First-principles data

Calculations on KGeP [R3m] with RPA@r²SCAN yield a formation energy of -0.36 eV per atom.

Calculations on W2Au3Zn [P4/mmm] with LDA yield a formation energy of 0.21 eV per atom.

Calculations on NaAgCaSnS4 [I-4] with BLYP yield a formation energy of -1.01 eV per atom.

Calculations on Al2NP [R3m] with vdW-DF2 yield a formation energy of -0.90 eV per atom.

Calculations on CaLaPd2As2 [P-3m1] with OFR2 (remark: doubtful: it includes the strain energy of another functional's geometry) yield a formation energy of -1.17 eV per atom.

Calculations on Ag2CuIn [F-43m] with HSE (remark: doubtful: it includes the strain energy of another functional's geometry) yield a formation energy of -0.02 eV per atom.

Calculations on Y2VPO8 [I-4m2] with r²SCAN yield a formation energy of -3.30 eV per atom.

With MS-PBEl, we obtain for Cs2POF5 [I4mm] a formation energy of -2.55 eV per atom.